DFT results

Formula & System & Functional & Remark & Result \\
\hline
bare W(110) slab & reaction C2H5S* → C2H5* + S* at a full inhibitor layer of ethanethiol (bound by EtSH → C2H5S* + ½ H2; 6.1 per nm²), A = 1.48 nm² per cell & transition-state theory on rev-vdW-DF2//r2SCAN+rVV10 & r2SCAN+rVV10 missed its lab check on layers' densities and losses; other bonds change too; the loss may only thin the layer; the product can fall back, so it assumes a further step that takes 1 s; the products may lie far above their lowest places; with estimated vibrations & log10 of the net turnover frequency in s⁻¹ at 150 °C, neglecting competing reactions 3.7; log10 of the net turnover frequency in s⁻¹ at 250 °C, neglecting competing reactions 2.9 \\
amorphous HfO2 with 6.7 OH per nm², carrying the product of O-H* + MoOF4 → O-MoOF3* + HF & reaction MoOF3* + H2 → MoHF3(OH)*, 1.19 nm² cell, gas at 10 Pa & transition-state theory on HSE06-D3(BJ)//r2SCAN+rVV10 & not checked against measurements; one patch of a glass that a learned potential made; the precursor's own reaction is doubtful; the product can fall back, so it assumes a further step that takes 1 s; with estimated vibrations & log10 of the net turnover frequency in s⁻¹ at 150 °C, neglecting competing reactions -18.9; log10 of the net turnover frequency in s⁻¹ at 250 °C, neglecting competing reactions -16.2; log10 of the net turnover frequency in s⁻¹ at 350 °C, neglecting competing reactions -15.3; log10 of the net turnover frequency in s⁻¹ at 450 °C, neglecting competing reactions -14.5 \\
bare Ru(0001) & reaction CCTBA → Co2(CO)5(C6H10)* + CO* (CCTBA = dicobalt hexacarbonyl tert-butylacetylene) at a full inhibitor layer of aniline (bound by aniline → C6H6N* + ½ H2; 1.9 per nm²), 1.57 nm² cell, gas at 10 Pa & transition-state theory on r2SCAN+rVV10 & not checked against measurements; from a constrained structure, not a true saddle; other bonds change too; the top may be a constrained point on the way into the layer; with estimated vibrations & log10 of the net turnover frequency in s⁻¹ at 150 °C, neglecting competing reactions 4.1; log10 of the net turnover frequency in s⁻¹ at 250 °C, neglecting competing reactions 4.1; log10 of the net turnover frequency in s⁻¹ at 350 °C, neglecting competing reactions 4.0 \\
amorphous SiO2 surface bearing 4.1 OH groups per nm² & reaction O-H* + RuCpEt(CO)2 → O-RuEt(CO)2* + CpH (RuCpEt(CO)2 = dicarbonyl(cyclopentadienyl)(ethyl)ruthenium) at a full inhibitor layer of bis(dimethylamino)dimethylsilane (bound by SiMe2(NMe2)2 + H* → SiC4H12N* + C2H7N; 2.1 per nm²), less one molecule per cell,, at a gas pressure of 10 Pa, in a 1.45 nm² simulation cell & transition-state theory on HSE06-D3(BJ)//r2SCAN+rVV10 & not checked against measurements; one patch of a glass that a learned potential made; the reference layer relaxed to a lower form; the slab has a lower form; with estimated vibrations & log10 of the net turnover frequency in s⁻¹ at 150 °C, neglecting competing reactions -18.9; log10 of the net turnover frequency in s⁻¹ at 250 °C, neglecting competing reactions -15.7; log10 of the net turnover frequency in s⁻¹ at 350 °C, neglecting competing reactions -13.5 \\
bare Cu(111) slab & reaction SiH3(NSi2H6) → SiH2(NSi2H6)* + H* at a full inhibitor layer of butanethiol (bound by BuSH → C4H9S* + ½ H2; 6.1 per nm²), at a gas pressure of 10 Pa, in a 1.48 nm² simulation cell & transition-state theory on optB88-vdW//r2SCAN+rVV10 & not checked against measurements; a surface atom is drawn up, over an unknown barrier; from a constrained structure, not a true saddle; the final products' energy is unknown; with estimated vibrations & log10 of the net turnover frequency in s⁻¹ at 150 °C, neglecting competing reactions -30.4; log10 of the net turnover frequency in s⁻¹ at 250 °C, neglecting competing reactions -25.0; log10 of the net turnover frequency in s⁻¹ at 350 °C, neglecting competing reactions -21.3 \\
bare TiN(100) surface & reaction Ru(acac)2(CO)2 → C12H13O6Ru* + H* (by C-H scission, with the H going to the surface's N; Ru(acac)2(CO)2 = bis(acetylacetonato)dicarbonylruthenium) at a full inhibitor layer of butanethiol (bound by BuSH → C4H9S* + ½ H2; 5.6 per nm²), at a gas pressure of 10 Pa, in a 1.78 nm² simulation cell & transition-state theory on r2SCAN+rVV10 & not checked against measurements; from a constrained structure, not a true saddle; the final products' energy is unknown; the inhibitors move aside, over an unknown barrier; the reference layer relaxed to a lower form; with estimated vibrations & log10 of the net turnover frequency in s⁻¹ at 150 °C, neglecting competing reactions -63.5; log10 of the net turnover frequency in s⁻¹ at 250 °C, neglecting competing reactions -52.3; log10 of the net turnover frequency in s⁻¹ at 350 °C, neglecting competing reactions -44.7 \\